Relaxed structures from a DFT study of these cases:
- interstitial Br in TiSi (Pnma)
- a neutral Si vacancy in TiSi (Pnma)
- Br trapped at a vacancy of Si in TiSi (Pnma)
- a neutral Ti vacancy in TiSi (Pnma)
- Br trapped at a vacancy of Ti in TiSi (Pnma)
- Br migration by the interstitial mechanism in TiSi (Pnma); at rest Br takes a site of Si and pushes that atom out

They can include metastable forms, forms that only their symmetry keeps from distorting, and reference structures, such as a clean host or a free molecule. Many lattices were held, and may come from another functional. Learned potentials proposed many of the starting structures, and made any amorphous part.

A supercell (1 Br, 48 Si and 48 Ti atoms), relaxed in r2SCAN:
97
Lattice="6.511 0 9.9845 6.511 0 -9.9845 6.511 10.8964 0" pbc="T T T"
Si 12.735 9.972 -8.212
Ti 10.927 8.139 -8.116
Si 6.779 0.908 -6.782
Ti 8.606 2.721 -6.835
Ti 8.63 6.341 -6.846
Si 13.307 8.164 -6.774
Ti 5.358 2.735 -5.654
Si 10.053 4.534 -5.715
Si 10.052 8.165 -5.713
Ti 11.869 9.978 -5.653
Ti 11.867 6.361 -5.633
Ti 7.642 0.908 -4.394
Ti 7.654 4.563 -4.375
Ti 14.165 8.15 -4.374
Si 9.484 6.352 -4.276
Si 9.491 9.987 -4.274
Si 9.458 2.747 -4.229
Si 15.968 9.965 -4.228
Si 6.225 2.758 -3.267
Si 12.736 9.955 -3.266
Si 6.22 6.361 -3.234
Si 12.73 6.352 -3.234
Ti 4.42 0.908 -3.146
Ti 10.91 0.908 -3.12
Ti 10.914 4.555 -3.136
Ti 10.905 8.162 -3.131
Si 6.865 0.909 -1.969
Ti 8.618 6.338 -1.873
Ti 15.129 6.375 -1.873
Ti 8.58 9.936 -1.887
Ti 8.64 2.722 -1.826
Si 6.836 4.572 -1.805
Si 13.294 4.564 -1.778
Si 6.782 8.148 -1.777
Si 13.346 8.141 -1.804
Ti 15.15 9.991 -1.825
Si 3.32 0.907 -0.837
Ti 5.283 2.964 -0.759
Ti 11.794 9.75 -0.756
Si 10.135 0.908 -0.715
Si 3.459 4.599 -0.727
Si 10.074 4.557 -0.729
Si 9.97 8.113 -0.727
Si 16.586 8.155 -0.729
Ti 11.908 2.748 -0.64
Ti 5.362 6.336 -0.64
Ti 11.873 6.375 -0.64
Ti 18.419 9.965 -0.64
Br 5.672 0.91 0.312
Ti 1.104 0.908 0.63
Ti 7.672 4.529 0.636
Ti 14.142 4.568 0.635
Ti 7.63 8.144 0.636
Ti 14.184 8.185 0.637
Ti 7.968 0.909 0.728
Si 2.908 2.749 0.702
Si 9.575 2.772 0.729
Si 9.468 6.342 0.735
Si 15.98 6.37 0.735
Si 16.087 9.941 0.729
Si 9.418 9.963 0.702
Si 12.735 2.741 1.772
Si 6.227 6.334 1.778
Si 12.738 6.378 1.777
Ti 10.931 0.908 1.87
Si 6.277 2.824 1.918
Ti 4.384 4.535 1.855
Ti 10.927 4.574 1.868
Ti 10.894 8.176 1.855
Si 12.786 9.889 1.917
Ti 4.131 0.906 2.07
Ti 8.645 2.731 3.134
Ti 8.63 6.371 3.139
Ti 8.606 9.992 3.15
Ti 15.156 9.981 3.133
Si 13.308 4.549 3.209
Si 6.819 0.908 3.281
Si 6.823 4.585 3.283
Si 13.333 8.128 3.283
Si 10.061 0.908 4.273
Si 10.052 4.548 4.272
Si 10.052 8.179 4.27
Si 3.499 0.908 4.398
Ti 5.356 2.723 4.374
Ti 11.867 6.352 4.351
Ti 11.866 9.99 4.374
Ti 7.664 0.909 5.654
Si 9.491 2.726 5.71
Ti 7.669 4.542 5.661
Si 9.484 6.36 5.709
Ti 14.18 8.171 5.661
Si 6.214 2.73 6.769
Ti 10.914 8.158 6.849
Si 12.726 9.983 6.769
Ti 10.906 4.551 6.853
Ti 8.58 2.776 8.097
Si 6.795 0.908 8.202

A supercell (1 Br, 48 Si and 48 Ti atoms), relaxed in r2SCAN:
97
Lattice="6.511 0 9.9845 6.511 0 -9.9845 6.511 10.8964 0" pbc="T T T"
Si 8.07 2.724 -9.587
Ti 10.89 8.133 -8.118
Si 12.628 9.886 -8.144
Ti 8.618 6.375 -6.864
Si 6.77 0.849 -6.782
Ti 8.525 2.723 -6.823
Si 13.335 8.166 -6.713
Ti 5.395 2.724 -5.659
Si 10.05 4.546 -5.697
Si 10.058 8.156 -5.701
Ti 11.898 6.36 -5.628
Ti 11.873 9.964 -5.601
Ti 7.651 0.913 -4.361
Ti 7.651 4.535 -4.361
Si 9.481 2.724 -4.261
Si 9.477 6.352 -4.259
Ti 14.18 8.185 -4.329
Si 9.485 9.979 -4.275
Si 15.988 9.993 -4.259
Si 6.21 2.724 -3.228
Si 6.226 6.35 -3.207
Si 12.728 6.377 -3.239
Si 12.736 9.994 -3.208
Ti 4.398 0.895 -3.144
Ti 10.91 0.901 -3.139
Ti 10.91 4.547 -3.139
Ti 10.911 8.175 -3.137
Ti 8.621 2.724 -1.851
Ti 8.618 6.341 -1.853
Ti 15.127 6.413 -1.89
Ti 8.616 9.932 -1.89
Ti 15.129 10.003 -1.853
Si 6.779 0.919 -1.767
Si 6.779 4.529 -1.767
Si 13.294 4.577 -1.828
Si 6.785 8.154 -1.771
Si 13.296 8.19 -1.771
Si 3.462 0.848 -0.766
Si 3.463 4.6 -0.766
Si 10.071 0.913 -0.724
Si 10.071 4.535 -0.724
Si 10.058 8.152 -0.736
Si 16.569 8.193 -0.736
Ti 5.318 2.724 -0.62
Ti 11.928 2.724 -0.637
Ti 5.363 6.358 -0.621
Ti 11.866 6.381 -0.637
Ti 11.874 9.986 -0.621
Ti 18.377 9.964 -0.636
Ti 0.99 0.512 0.578
Ti 7.663 0.897 0.635
Ti 7.663 4.551 0.635
Ti 14.012 4.937 0.578
Ti 7.674 8.189 0.637
Ti 14.185 8.155 0.637
Si 9.484 2.724 0.72
Si 9.488 6.358 0.716
Si 16.005 6.4 0.692
Si 9.494 9.945 0.692
Si 15.998 9.986 0.716
Br 3.726 2.724 1.385
Si 6.345 2.724 1.838
Si 12.7 2.724 1.777
Si 6.339 6.424 1.781
Si 12.628 6.458 1.841
Si 12.849 9.92 1.781
Ti 4.514 0.598 1.941
Ti 10.904 0.893 1.856
Ti 10.904 4.555 1.855
Ti 4.515 4.851 1.94
Ti 10.889 8.211 1.867
Ti 8.663 2.724 3.141
Ti 8.659 6.381 3.139
Ti 8.617 9.969 3.12
Ti 15.171 9.963 3.139
Si 6.85 0.88 3.232
Si 6.85 4.568 3.232
Si 13.282 4.599 3.202
Si 13.335 8.179 3.272
Si 3.54 0.901 4.288
Si 10.077 0.896 4.269
Si 10.077 4.552 4.268
Si 10.058 8.188 4.284
Ti 5.415 2.724 4.368
Ti 11.874 6.38 4.384
Ti 11.898 9.984 4.356
Ti 7.672 0.902 5.627
Ti 7.672 4.547 5.627
Si 9.506 2.724 5.684
Si 9.485 6.365 5.709
Ti 14.18 8.16 5.655
Si 12.728 9.968 6.746
Si 6.226 2.724 6.758
Ti 10.909 4.553 6.841
Ti 10.911 8.169 6.847
Ti 8.623 2.724 8.021
Si 6.783 0.872 8.157

A supercell (1 Br, 48 Si and 48 Ti atoms), relaxed in r2SCAN:
97
Lattice="6.511 0 9.9845 6.511 0 -9.9845 6.511 10.8964 0" pbc="T T T"
Si 12.746 9.966 -8.197
Ti 10.935 8.126 -8.122
Si 6.784 0.909 -6.761
Ti 8.58 2.743 -6.775
Ti 8.621 6.361 -6.843
Si 13.301 8.145 -6.763
Ti 5.362 2.741 -5.655
Si 10.049 4.546 -5.704
Si 10.048 8.169 -5.725
Ti 11.873 9.973 -5.655
Ti 11.868 6.354 -5.63
Ti 7.668 4.571 -4.362
Ti 14.179 8.142 -4.362
Ti 7.669 0.909 -4.349
Si 9.486 6.369 -4.27
Si 9.478 9.991 -4.312
Si 9.476 2.753 -4.219
Si 15.987 9.96 -4.219
Ti 4.608 0.908 -3.479
Si 6.29 2.765 -3.234
Si 6.222 6.352 -3.233
Si 12.733 6.362 -3.233
Si 12.801 9.948 -3.234
Ti 10.921 0.908 -3.12
Ti 10.916 4.565 -3.137
Ti 10.923 8.175 -3.132
Ti 8.623 6.363 -1.865
Ti 15.134 6.351 -1.865
Ti 8.556 9.929 -1.88
Si 6.841 0.908 -1.767
Ti 8.665 2.719 -1.82
Si 6.856 4.575 -1.789
Si 13.28 4.576 -1.783
Si 6.77 8.138 -1.783
Si 13.367 8.139 -1.789
Ti 15.176 9.995 -1.82
Br 3.614 0.91 -1.403
Si 10.164 0.909 -0.723
Ti 5.324 2.943 -0.706
Si 3.461 4.562 -0.703
Si 10.078 4.573 -0.73
Si 16.589 8.14 -0.73
Si 9.972 8.152 -0.703
Ti 11.835 9.77 -0.706
Ti 11.921 2.761 -0.638
Ti 5.359 6.317 -0.637
Ti 11.87 6.397 -0.638
Ti 18.432 9.953 -0.638
Si 5.746 0.908 0.422
Ti 7.682 4.541 0.646
Ti 14.134 4.586 0.643
Ti 7.623 8.128 0.643
Ti 14.193 8.172 0.646
Ti 1.086 0.909 0.673
Ti 8.026 0.909 0.696
Si 9.596 2.793 0.718
Si 9.47 6.349 0.737
Si 15.981 6.364 0.737
Si 16.106 9.921 0.718
Si 2.878 2.757 0.776
Si 9.389 9.957 0.776
Ti 10.952 0.908 1.833
Si 6.222 2.744 1.797
Si 12.745 2.748 1.787
Si 6.224 6.325 1.78
Si 12.735 6.389 1.78
Si 12.733 9.97 1.798
Ti 4.376 4.553 1.869
Ti 10.935 4.588 1.863
Ti 10.886 8.161 1.869
Ti 4.113 0.909 2.07
Ti 8.609 2.735 3.092
Ti 8.621 6.353 3.141
Ti 15.12 9.979 3.092
Si 6.788 0.908 3.23
Si 6.795 4.552 3.247
Si 13.301 4.568 3.221
Si 13.307 8.161 3.247
Ti 8.58 9.97 3.21
Si 10.024 0.909 4.176
Ti 5.34 2.709 4.337
Si 10.048 4.545 4.26
Si 10.049 8.167 4.281
Ti 11.851 10.004 4.337
Si 3.482 0.908 4.407
Ti 11.868 6.36 4.354
Ti 7.639 0.908 5.618
Ti 7.657 4.542 5.644
Ti 14.168 8.172 5.644
Si 9.478 2.722 5.673
Si 9.486 6.344 5.715
Si 6.213 2.735 6.757
Ti 10.917 8.148 6.847
Si 12.724 9.979 6.757
Ti 10.923 4.539 6.852
Ti 8.554 2.786 8.105
Si 6.786 0.908 8.209

A supercell (1 Br, 48 Si and 48 Ti atoms), relaxed in r2SCAN:
97
Lattice="6.511 0 9.9845 6.511 0 -9.9845 6.511 10.8964 0" pbc="T T T"
Br 8.371 2.727 -9.423
Si 12.63 9.905 -8.156
Ti 10.889 8.136 -8.123
Ti 8.598 2.724 -6.859
Ti 8.605 6.373 -6.874
Si 6.765 0.881 -6.784
Si 13.333 8.178 -6.713
Si 10.038 4.562 -5.717
Si 10.057 8.16 -5.703
Ti 5.369 2.725 -5.618
Ti 11.898 6.365 -5.628
Ti 11.871 9.976 -5.608
Ti 7.648 0.913 -4.368
Ti 7.648 4.536 -4.368
Si 9.483 2.725 -4.289
Si 9.474 6.357 -4.264
Ti 14.184 8.176 -4.334
Si 9.488 9.983 -4.265
Si 15.985 9.989 -4.264
Si 6.224 2.725 -3.207
Si 6.232 6.361 -3.212
Si 12.732 6.362 -3.237
Si 12.742 9.985 -3.212
Ti 4.406 0.902 -3.133
Ti 10.902 0.905 -3.148
Ti 10.902 4.545 -3.148
Ti 10.92 8.173 -3.143
Ti 8.622 2.725 -1.861
Ti 15.142 6.35 -1.869
Ti 8.623 6.356 -1.863
Ti 8.631 9.996 -1.869
Ti 15.134 9.99 -1.863
Si 6.797 0.899 -1.771
Si 13.277 4.548 -1.826
Si 6.797 4.55 -1.772
Si 6.813 8.188 -1.787
Si 13.324 8.159 -1.787
Si 3.637 0.846 -0.691
Si 10.046 0.903 -0.728
Ti 11.843 2.725 -0.66
Si 10.046 4.546 -0.728
Si 3.637 4.603 -0.692
Si 10.054 8.159 -0.747
Si 16.565 8.187 -0.747
Ti 5.398 2.725 -0.606
Ti 5.402 6.418 -0.627
Ti 11.859 6.377 -0.641
Ti 11.913 9.928 -0.627
Ti 18.37 9.97 -0.64
Ti 0.965 0.579 0.584
Ti 7.672 0.883 0.633
Ti 7.672 4.566 0.633
Ti 13.986 4.873 0.583
Ti 14.186 8.142 0.627
Ti 7.675 8.204 0.627
Si 9.465 2.725 0.717
Si 9.478 6.375 0.711
Si 15.98 6.4 0.68
Si 9.468 9.946 0.68
Si 15.988 9.971 0.711
Si 4.038 2.724 1.578
Si 6.323 2.725 1.787
Si 12.534 2.724 1.825
Si 6.359 6.445 1.775
Si 12.629 6.442 1.829
Si 12.87 9.901 1.775
Ti 4.507 0.518 1.915
Ti 10.857 0.874 1.86
Ti 10.857 4.575 1.86
Ti 4.507 4.93 1.915
Ti 10.889 8.21 1.862
Ti 8.631 2.725 3.143
Ti 8.659 6.385 3.143
Ti 8.605 9.973 3.111
Ti 15.17 9.962 3.143
Si 6.843 0.869 3.224
Si 6.843 4.581 3.224
Si 13.275 4.568 3.201
Si 13.333 8.168 3.272
Si 3.528 0.888 4.267
Si 10.06 0.904 4.281
Ti 5.359 2.725 4.288
Si 10.06 4.546 4.281
Si 10.057 8.186 4.282
Ti 11.871 6.37 4.377
Ti 11.898 9.981 4.357
Ti 7.671 0.905 5.632
Ti 7.671 4.545 5.632
Si 9.492 2.725 5.71
Si 9.488 6.363 5.719
Ti 14.184 8.17 5.651
Si 6.21 2.725 6.72
Si 12.732 9.984 6.747
Ti 10.92 8.173 6.841
Ti 10.917 4.549 6.851
Ti 8.657 2.725 8.091
Si 6.766 0.902 8.159

A supercell (1 Br, 48 Si and 48 Ti atoms), relaxed in r2SCAN:
97
Lattice="6.511 0 9.9845 6.511 0 -9.9845 6.511 10.8964 0" pbc="T T T"
Si 12.735 9.975 -8.195
Ti 10.926 8.142 -8.123
Si 6.787 0.908 -6.758
Ti 8.586 2.741 -6.824
Ti 8.608 6.38 -6.846
Si 13.3 8.143 -6.775
Si 10.025 4.551 -5.719
Si 10.068 8.159 -5.713
Ti 5.391 2.75 -5.624
Ti 11.872 6.331 -5.638
Ti 11.903 9.961 -5.624
Ti 7.65 4.558 -4.367
Ti 14.161 8.154 -4.367
Ti 7.644 0.908 -4.342
Si 9.48 6.354 -4.27
Si 9.545 9.96 -4.251
Si 9.46 2.744 -4.238
Si 15.971 9.967 -4.238
Si 6.237 2.744 -3.221
Ti 10.924 4.543 -3.152
Si 12.744 6.342 -3.235
Si 6.232 6.369 -3.236
Si 12.748 9.968 -3.221
Ti 4.435 0.908 -3.104
Ti 10.915 0.908 -3.124
Ti 10.924 8.143 -3.121
Ti 8.62 6.332 -1.875
Ti 15.131 6.38 -1.874
Si 6.793 0.908 -1.781
Ti 8.65 2.705 -1.833
Si 6.842 4.571 -1.798
Si 13.313 4.553 -1.783
Si 13.354 8.141 -1.798
Si 6.802 8.159 -1.783
Ti 8.619 9.969 -1.846
Ti 15.161 10.007 -1.833
Si 3.485 0.908 -0.715
Si 10.153 0.908 -0.719
Ti 5.261 2.974 -0.745
Si 3.452 4.619 -0.722
Si 10.074 4.552 -0.742
Si 9.963 8.093 -0.723
Si 16.585 8.159 -0.742
Ti 11.772 9.738 -0.745
Ti 11.913 2.756 -0.629
Ti 5.363 6.349 -0.646
Ti 11.874 6.362 -0.646
Ti 18.424 9.955 -0.629
Si 5.669 0.908 0.359
Ti 7.949 0.907 0.586
Ti 7.666 4.529 0.632
Ti 14.125 4.587 0.641
Ti 7.614 8.125 0.641
Ti 14.177 8.183 0.632
Ti 1.124 0.908 0.655
Si 2.88 2.788 0.711
Si 9.571 2.771 0.713
Si 9.456 6.327 0.73
Si 15.967 6.385 0.731
Si 9.39 9.924 0.711
Si 16.082 9.941 0.713
Si 6.156 2.747 1.714
Si 12.667 9.964 1.714
Si 12.735 2.737 1.789
Ti 4.362 4.557 1.849
Si 6.215 6.323 1.774
Si 12.726 6.388 1.774
Ti 10.872 8.154 1.849
Ti 10.911 0.907 1.88
Ti 10.925 4.57 1.861
Ti 4.045 0.907 1.991
Ti 8.667 2.737 3.113
Ti 8.609 6.332 3.138
Ti 15.178 9.974 3.113
Si 6.795 4.517 3.22
Si 13.3 4.569 3.21
Si 13.306 8.194 3.22
Ti 8.587 9.971 3.16
Br 6.978 0.908 3.738
Si 10.139 0.908 4.317
Ti 5.31 2.741 4.34
Si 10.068 4.553 4.272
Ti 11.871 6.381 4.346
Si 10.025 8.161 4.266
Ti 11.821 9.971 4.339
Si 3.485 0.908 4.369
Ti 7.675 4.536 5.637
Ti 14.186 8.176 5.637
Si 9.545 2.752 5.734
Si 9.48 6.358 5.714
Ti 7.844 0.907 5.894
Si 6.232 2.724 6.778
Ti 10.924 8.168 6.833
Si 12.743 9.988 6.778
Ti 10.923 4.569 6.863
Ti 8.62 2.743 8.139
Si 6.793 0.908 8.265

A supercell (1 Br, 48 Si and 48 Ti atoms), relaxed in r2SCAN:
97
Lattice="6.511 0 9.9845 6.511 0 -9.9845 6.511 10.8964 0" pbc="T T T"
Si 12.749 9.979 -8.229
Ti 10.929 8.147 -8.138
Ti 8.611 6.346 -6.853
Si 6.779 0.903 -6.792
Ti 8.607 2.723 -6.837
Si 13.31 8.165 -6.781
Si 10.049 4.538 -5.722
Si 10.045 8.141 -5.745
Ti 11.844 9.958 -5.686
Ti 11.868 6.361 -5.632
Ti 7.621 0.894 -4.414
Ti 7.653 4.573 -4.379
Ti 14.159 8.14 -4.383
Si 9.448 2.723 -4.27
Si 9.473 6.354 -4.288
Si 9.41 9.915 -4.317
Si 15.964 9.981 -4.276
Ti 4.397 0.608 -3.272
Si 6.233 2.759 -3.323
Si 12.774 9.909 -3.294
Si 6.29 6.419 -3.226
Si 12.716 6.359 -3.232
Ti 10.902 8.15 -3.15
Ti 10.857 0.891 -3.118
Ti 10.877 4.55 -3.138
Si 4.205 2.675 -2.194
Ti 8.642 2.738 -1.852
Ti 8.651 6.375 -1.864
Ti 15.115 6.363 -1.864
Ti 8.61 9.99 -1.865
Ti 15.165 9.964 -1.851
Si 6.873 4.59 -1.802
Si 13.238 4.587 -1.778
Si 6.815 8.181 -1.772
Si 13.316 8.172 -1.787
Br 6.969 0.902 -1.214
Si 3.567 0.912 -0.713
Si 10.121 0.905 -0.673
Si 3.534 4.543 -0.721
Si 10.059 4.556 -0.713
Si 16.568 8.147 -0.725
Si 10.031 8.179 -0.726
Ti 11.886 2.744 -0.63
Ti 5.388 6.346 -0.643
Ti 11.863 6.395 -0.645
Ti 11.855 9.924 -0.638
Ti 18.393 9.943 -0.636
Ti 5.636 2.919 -0.373
Ti 1.155 0.913 0.611
Ti 14.171 4.54 0.615
Ti 7.66 8.158 0.638
Ti 14.176 8.17 0.644
Si 2.974 2.729 0.748
Ti 7.692 4.553 0.681
Si 9.492 6.369 0.722
Si 15.989 6.355 0.731
Si 9.477 9.983 0.733
Si 16.041 9.954 0.737
Si 9.542 2.753 0.757
Ti 7.84 0.921 0.949
Si 12.745 2.729 1.763
Ti 4.419 4.526 1.85
Si 6.235 6.347 1.779
Si 12.741 6.363 1.763
Ti 10.92 8.18 1.843
Si 12.74 9.995 1.797
Ti 4.416 0.926 1.865
Ti 10.94 0.898 1.873
Ti 10.924 4.563 1.864
Si 6.287 2.721 1.951
Ti 8.626 6.367 3.124
Ti 8.61 9.992 3.139
Ti 15.125 9.957 3.134
Ti 8.635 2.734 3.179
Si 13.297 4.545 3.205
Si 13.299 8.167 3.211
Si 6.794 0.883 3.336
Si 6.814 4.566 3.28
Si 10.046 8.181 4.247
Si 3.531 0.907 4.274
Si 10.033 0.882 4.259
Ti 11.839 2.728 4.293
Si 10.053 4.567 4.278
Ti 5.347 2.734 4.392
Ti 11.873 6.374 4.354
Ti 11.854 9.969 4.365
Ti 14.152 8.168 5.61
Ti 7.655 0.915 5.685
Si 9.492 2.722 5.715
Ti 7.645 4.529 5.667
Si 9.43 6.398 5.683
Si 6.153 2.72 6.78
Ti 10.948 4.811 6.804
Ti 10.907 8.17 6.84
Si 12.717 9.977 6.76
Ti 8.379 2.731 8.123
Si 6.725 0.868 8.213

A supercell (1 Br, 47 Si and 48 Ti atoms), relaxed in r2SCAN:
96
Lattice="6.511 0 9.9845 6.511 0 -9.9845 6.511 10.8964 0" pbc="T T T"
Si 12.732 9.988 -8.21
Ti 10.91 8.163 -8.123
Ti 8.594 2.754 -6.85
Ti 8.625 6.337 -6.846
Si 13.29 8.162 -6.763
Si 6.795 0.909 -6.748
Si 10.047 4.518 -5.694
Si 10.056 8.16 -5.708
Ti 5.362 2.732 -5.629
Ti 11.871 6.338 -5.629
Ti 11.873 9.982 -5.629
Ti 7.621 0.908 -4.31
Ti 7.645 4.561 -4.35
Si 9.473 6.358 -4.266
Ti 14.156 8.153 -4.349
Si 9.476 9.989 -4.276
Si 9.432 2.734 -4.201
Si 15.944 9.98 -4.201
Ti 4.411 0.909 -3.164
Si 6.223 2.736 -3.218
Si 12.728 6.348 -3.216
Si 6.217 6.366 -3.216
Si 12.733 9.978 -3.218
Ti 10.875 0.909 -3.082
Ti 10.903 4.55 -3.127
Ti 10.908 8.168 -3.138
Ti 8.619 6.362 -1.855
Ti 15.13 6.351 -1.856
Ti 8.609 9.978 -1.876
Si 6.785 0.909 -1.777
Ti 8.596 2.736 -1.806
Si 13.303 4.54 -1.769
Si 6.793 4.556 -1.774
Si 6.792 8.174 -1.769
Si 13.304 8.158 -1.774
Ti 15.107 9.978 -1.807
Si 3.52 0.909 -0.804
Si 10.043 0.909 -0.703
Ti 5.365 2.737 -0.663
Si 3.539 4.542 -0.73
Si 10.055 4.548 -0.717
Si 10.049 8.171 -0.73
Si 16.566 8.166 -0.717
Ti 11.875 9.977 -0.663
Ti 11.871 2.721 -0.644
Ti 5.365 6.358 -0.638
Ti 11.876 6.355 -0.638
Ti 18.382 9.993 -0.643
Ti 1.135 0.908 0.623
Ti 7.685 0.909 0.617
Ti 14.168 4.536 0.646
Ti 7.669 4.565 0.633
Ti 14.181 8.149 0.633
Ti 7.657 8.178 0.646
Si 2.971 2.72 0.695
Si 9.492 2.735 0.732
Si 15.998 6.345 0.726
Si 9.486 6.369 0.726
Si 9.482 9.993 0.695
Si 16.003 9.98 0.731
Ti 4.59 0.908 1.562
Si 6.284 2.756 1.747
Si 12.795 9.958 1.747
Si 12.732 2.726 1.774
Si 6.223 6.358 1.769
Si 12.734 6.356 1.769
Ti 10.915 0.909 1.864
Ti 4.412 4.538 1.852
Ti 10.91 4.551 1.861
Ti 10.923 8.176 1.852
Ti 8.647 2.746 3.132
Ti 8.625 6.376 3.139
Ti 8.594 9.96 3.135
Ti 15.158 9.967 3.132
Si 6.881 0.908 3.17
Si 6.813 4.554 3.214
Si 13.29 4.552 3.221
Si 13.324 8.159 3.214
Br 3.738 0.909 3.714
Si 10.054 0.909 4.265
Ti 5.398 2.741 4.343
Si 10.055 4.553 4.276
Si 10.047 8.196 4.291
Ti 11.909 9.973 4.343
Ti 11.871 6.376 4.355
Ti 7.636 0.909 5.612
Ti 7.651 4.535 5.633
Ti 14.162 8.18 5.633
Si 9.476 2.725 5.708
Si 9.474 6.355 5.719
Si 6.205 2.723 6.763
Ti 10.908 4.546 6.846
Si 12.716 9.991 6.763
Ti 10.903 8.164 6.857
Ti 8.609 2.736 8.109
Si 6.79 0.909 8.201

A supercell (1 Br, 48 Si and 47 Ti atoms), relaxed in r2SCAN:
96
Lattice="6.511 0 9.9845 6.511 0 -9.9845 6.511 10.8964 0" pbc="T T T"
Ti 10.916 8.155 -8.116
Si 12.783 9.854 -8.072
Ti 8.629 6.374 -6.852
Ti 8.604 2.765 -6.831
Si 6.843 0.908 -6.682
Si 13.308 8.089 -6.694
Si 10.041 4.542 -5.715
Si 10.068 8.168 -5.716
Ti 5.378 2.731 -5.614
Ti 11.866 6.316 -5.619
Ti 11.889 9.98 -5.614
Ti 7.664 0.908 -4.309
Si 9.485 2.722 -4.277
Ti 7.668 4.545 -4.319
Si 9.486 6.357 -4.266
Ti 14.179 8.167 -4.319
Si 9.486 9.994 -4.297
Si 15.995 9.99 -4.277
Ti 10.929 0.907 -3.164
Si 6.225 2.727 -3.208
Si 6.223 6.359 -3.211
Si 12.734 6.352 -3.211
Si 12.736 9.984 -3.208
Ti 4.404 0.908 -3.138
Ti 10.912 4.542 -3.13
Ti 10.905 8.175 -3.127
Ti 8.621 2.742 -1.867
Ti 15.133 6.349 -1.856
Ti 8.622 6.362 -1.856
Ti 8.637 9.968 -1.914
Ti 15.132 9.969 -1.867
Si 6.801 0.908 -1.768
Si 6.791 4.543 -1.762
Si 13.322 4.536 -1.769
Si 6.811 8.175 -1.769
Si 13.301 8.168 -1.762
Si 10.007 0.907 -0.769
Si 3.497 0.908 -0.737
Ti 11.867 2.735 -0.692
Si 3.54 4.531 -0.7
Si 10.047 4.548 -0.717
Si 10.051 8.181 -0.7
Si 16.558 8.163 -0.717
Ti 18.378 9.976 -0.693
Ti 5.364 2.716 -0.648
Ti 11.878 6.348 -0.639
Ti 5.367 6.362 -0.639
Ti 11.875 9.996 -0.648
Br 13.225 0.907 0.371
Ti 7.654 0.907 0.624
Ti 7.667 4.537 0.637
Ti 14.178 8.174 0.637
Si 2.889 2.697 0.704
Si 9.496 2.719 0.712
Ti 14.171 4.583 0.663
Si 9.492 6.354 0.726
Si 16.003 6.357 0.726
Ti 7.66 8.129 0.663
Si 9.399 10.014 0.704
Si 16.007 9.992 0.712
Si 6.218 2.726 1.742
Si 12.729 9.986 1.742
Ti 4.396 0.908 1.833
Ti 10.954 0.907 1.821
Si 6.216 6.332 1.778
Si 12.727 6.38 1.778
Si 12.783 2.857 1.912
Ti 4.395 4.532 1.853
Ti 10.916 4.557 1.868
Ti 10.905 8.18 1.853
Ti 8.627 2.725 3.117
Ti 8.629 6.337 3.133
Ti 15.138 9.986 3.117
Si 6.786 0.907 3.156
Si 6.799 4.524 3.209
Si 13.31 8.188 3.209
Ti 8.603 9.947 3.154
Si 13.308 4.622 3.29
Si 3.513 0.908 4.236
Si 10.08 0.908 4.236
Ti 5.345 2.716 4.302
Si 10.067 4.543 4.269
Si 10.041 8.169 4.27
Ti 11.855 9.996 4.302
Ti 11.866 6.395 4.365
Ti 7.65 0.907 5.507
Ti 7.668 4.551 5.618
Ti 14.179 8.161 5.617
Si 9.486 2.718 5.688
Si 9.486 6.354 5.719
Si 6.221 2.764 6.682
Si 12.732 9.947 6.682
Ti 10.905 4.537 6.857
Ti 10.912 8.169 6.854
Si 6.84 0.907 7.898
Ti 8.637 2.744 8.071

A supercell (1 Br, 48 Si and 47 Ti atoms), relaxed in r2SCAN:
96
Lattice="6.511 0 9.9845 6.511 0 -9.9845 6.511 10.8964 0" pbc="T T T"
Si 12.713 9.977 -8.224
Ti 10.889 8.149 -8.123
Ti 8.617 6.353 -6.852
Ti 8.601 2.749 -6.846
Si 13.289 8.164 -6.775
Si 6.691 0.908 -6.703
Si 10.058 4.543 -5.716
Si 10.043 8.161 -5.712
Ti 5.354 2.753 -5.617
Ti 11.876 6.351 -5.628
Ti 11.865 9.96 -5.618
Ti 7.654 0.908 -4.351
Ti 7.65 4.546 -4.36
Ti 14.161 8.166 -4.36
Si 9.477 2.726 -4.267
Si 9.479 6.349 -4.266
Si 9.475 9.985 -4.266
Si 15.988 9.987 -4.267
Si 6.229 2.727 -3.213
Si 12.737 6.346 -3.221
Si 6.226 6.366 -3.221
Ti 10.926 8.167 -3.152
Si 12.74 9.986 -3.213
Ti 4.398 0.908 -3.144
Ti 10.89 0.908 -3.14
Ti 10.926 4.521 -3.134
Ti 8.621 2.727 -1.856
Ti 15.125 6.347 -1.865
Ti 8.614 6.365 -1.865
Ti 8.643 9.99 -1.863
Ti 15.132 9.986 -1.856
Si 6.805 0.908 -1.773
Si 13.312 4.518 -1.785
Si 6.803 4.553 -1.783
Si 6.801 8.194 -1.785
Si 13.314 8.16 -1.783
Si 3.567 4.577 -0.758
Si 10.077 8.135 -0.758
Si 3.668 0.908 -0.732
Si 10.058 0.908 -0.729
Ti 11.842 2.753 -0.652
Si 10.032 4.553 -0.725
Si 16.543 8.16 -0.726
Ti 18.353 9.959 -0.653
Ti 5.404 2.75 -0.624
Ti 11.889 6.331 -0.646
Ti 5.378 6.382 -0.646
Ti 11.914 9.962 -0.624
Ti 7.655 0.908 0.64
Ti 7.652 4.55 0.638
Ti 14.17 4.601 0.636
Ti 7.659 8.112 0.636
Ti 14.163 8.163 0.639
Si 9.478 2.732 0.721
Si 3.001 2.794 0.668
Si 9.488 6.355 0.719
Si 15.998 6.358 0.719
Si 9.512 9.918 0.668
Si 15.99 9.981 0.721
Si 1.813 0.908 1.486
Si 6.24 2.73 1.786
Si 12.714 2.735 1.76
Si 6.214 6.347 1.778
Si 12.725 6.365 1.778
Si 12.751 9.982 1.787
Ti 4.431 0.909 1.867
Ti 10.87 0.909 1.885
Ti 4.406 4.542 1.853
Ti 10.889 4.563 1.862
Ti 10.917 8.17 1.853
Ti 8.626 2.726 3.142
Ti 8.617 6.359 3.133
Ti 8.6 9.964 3.139
Ti 15.137 9.986 3.142
Si 6.802 0.908 3.223
Si 6.799 4.543 3.226
Si 13.289 4.549 3.21
Si 13.31 8.169 3.226
Si 3.556 0.908 4.284
Si 10.053 0.908 4.282
Si 10.043 4.551 4.273
Si 10.057 8.17 4.268
Ti 5.368 2.729 4.356
Ti 11.876 6.361 4.356
Ti 11.879 9.983 4.356
Ti 7.66 0.908 5.607
Ti 7.653 4.534 5.636
Ti 14.164 8.178 5.636
Si 9.475 2.727 5.718
Si 9.479 6.364 5.718
Si 6.251 2.656 6.809
Ti 10.926 4.546 6.832
Si 12.761 10.056 6.809
Ti 10.926 8.191 6.851
Ti 8.644 2.722 8.121
Br 7.133 0.908 9.36
